Task: estimate the hybrid DFT (HSE06) result for V_In near the HfO2/In-terminated InAs(001) interface (3.5 Å into the InAs from interface 2, the lower cation-terminated (001) face of InAs against HfO2, at a site bonded to 4 As) (remark: one site in one model; a metastable level; not converged with the cell's size; this method missed its lab check).
Answer: transition level above valence band of InAs (0/-1) 0.18 eV, transition level below conduction band of InAs (0/-1) 0.06 eV, transition level above valence band of amorphous HfO2 (0/-1) 2.30 eV and transition level below conduction band of amorphous HfO2 (0/-1) 3.25 eV

Q: What does HISS give for a vacant oxygen site near the boundary between the Al2O3 overlayer and indium-terminated InAs(001) (0.4 Å into the amorphous Al2O3 from interface 1, the upper cation-terminated (001) face of InAs against Al2O3) (remark: one site in one model; one charge is only metastable; the same calculation in HSE06 missed its lab check)?
A: The transition level above valence band of InAs (+1/0) is 0.83 eV.